| Compound | Symmetry | Case | Method | Remark | Hopping barrier for (001) biaxial strain of -2% [eV] |
|---|---|---|---|---|---|
| wurtzite ZnO | P63mc | Br migration by the interstitial mechanism, path: the lowest for long-range travel, charge -1 | r²SCAN | a rival form or path lies close; it may have changed its form; not checked against measurements | 0.861 |